Calculated properties

## RuNi2Al3 [P-3m1, No. 164]
DFT-PBEsol results
remark: without LO-TO splitting
ω_max(Γ): 369 cm^-1

## C7H4F2Se [P2_1/m, No. 11], at 0.5 gigapascals
HSE06+D3 results
remark: without LO-TO splitting
ω_max(Γ): 3218 cm^-1

## KGaBr6 [P1, No. 1]
DFT-PBEsol results
remark: without LO-TO splitting
ω_max(Γ): 275 cm^-1

## Sn3Ti3CoSeS [P-6, No. 174]
DFT-PBEsol results
remark: without LO-TO splitting
ω_max(Γ): 267 cm^-1

## Ga5Sb2AsTe3 [Pmm2, No. 25]
PET-OMAD-S (machine-learned potential) results
remark: without LO-TO splitting
ω_max(Γ): 247 cm^-1

## CoAl2TeO8 [Cmmm]
SevenNet-l3i5 (machine-learned potential) results
remark: without LO-TO splitting
ω_max(Γ): 751 cm^-1

## In2SnBr4 [C2/m]
DFT-PBEsol results
remark: without LO-TO splitting
ω_max(Γ): 127 cm^-1

## Nb2Fe7 [Fmmm]
PET-OMat-S (machine-learned potential) results
remark: without LO-TO splitting
ω_max(Γ): 379 cm^-1

## IrNiCu9Al [P3m1]
PET-OMat-S (machine-learned potential) results
remark: without LO-TO splitting
ω_max(Γ): 290 cm^-1

## H4GeNBr3 [R3]
SevenNet-0+D3(BJ) (machine-learned potential) results
remark: without LO-TO splitting
ω_max(Γ): 3262 cm^-1

## Tl4C2Te5Se [C2, No. 5]
PET-MAD-S 1.6 (machine-learned potential) results
remark: without LO-TO splitting
ω_max(Γ): 767 cm^-1

## Y2PbSi [Amm2]
DFT-PBEsol results
remark: without LO-TO splitting
ω_max(Γ): 265 cm^-1

## C6H13ClN2 [Cmc2_1, No. 36], at 2 gigapascals
r2SCAN+D3(BJ) results
remark: without LO-TO splitting
ω_max(Γ): 3194 cm^-1

## Ca2YS3 [P-3m1, No. 164]
DFT-PBEsol results
remark: without LO-TO splitting
ω_max(Γ): 307 cm^-1

## XeC2O4F2 [C2/m, No. 12]
rVV10 results
remark: without LO-TO splitting
ω_max(Γ): 2280 cm^-1

## Au8In2Bi [P-1, No. 2]
MACE-MPA-0 (machine-learned potential) results
remark: doubtful; without LO-TO splitting
ω_max(Γ): 130 cm^-1

## C3H5N3O8 [Cmc2_1, No. 36]
MACE-MPA-0+D3(BJ) (machine-learned potential) results
remark: without LO-TO splitting
ω_max(Γ): 3142 cm^-1

## LiHg2AlSe4 [I-4, No. 82]
DFT-PBEsol results
remark: without LO-TO splitting
ω_max(Γ): 369 cm^-1

## FeNi9Pd2 [P4/mmm, No. 123]
EAM (force field) results
remark: without LO-TO splitting
ω_max(Γ): 296 cm^-1

## Ba4Zn6TlSiSn8 [I-42m, No. 121]
PET-OMat-S (machine-learned potential) results
remark: without LO-TO splitting
ω_max(Γ): 226 cm^-1

## AgPdSn [F-43m, No. 216]
DFT-PBEsol results
remark: without LO-TO splitting
ω_max(Γ): 183 cm^-1

## NbIr2Co [P4/mmm, No. 123]
SevenNet-0 (machine-learned potential) results
remark: without LO-TO splitting
ω_max(Γ): 173 cm^-1

## MnIr2Sn [Fm-3m, No. 225]
DFT-r2SCAN results
remark: without LO-TO splitting
ω_max(Γ): 223 cm^-1

## Ga5PAs3Sb [Imm2]
PET-OMAD-S (machine-learned potential) results
remark: without LO-TO splitting
ω_max(Γ): 332 cm^-1

## Mg2GeSe4 [Fd-3m, No. 227]
SevenNet-0 (machine-learned potential) results
remark: without LO-TO splitting
ω_max(Γ): 257 cm^-1

## AgRbLi2Te2 [P4mm, No. 99]
MACE-MPA-0 (machine-learned potential) results
remark: without LO-TO splitting
ω_max(Γ): 395 cm^-1

## CdLi4As2 [R-3m, No. 166]
PET-OMAD-S (machine-learned potential) results
remark: without LO-TO splitting
ω_max(Γ): 400 cm^-1

## Sn6SiC [P3m1, No. 156]
GFN1-xTB (tight binding) results
remark: without LO-TO splitting
ω_max(Γ): 534 cm^-1

## ordered ZnGa0.5In0.5 [Pmma, No. 51]
MACE-MPA-0 (machine-learned potential) results
remark: without LO-TO splitting
ω_max(Γ): 141 cm^-1

## Hg2Zn6SeSTe6 [Cm, No. 8]
SevenNet-l3i5 (machine-learned potential) results
remark: without LO-TO splitting
ω_max(Γ): 275 cm^-1

## KAg3HfTe4 [P-43m, No. 215]
DFT-PBEsol results
remark: without LO-TO splitting
ω_max(Γ): 214 cm^-1

## C11H12FIN4O3 [P1, No. 1], at 2 gigapascals
r2SCAN+D3(BJ) results
remark: without LO-TO splitting
ω_max(Γ): 3705 cm^-1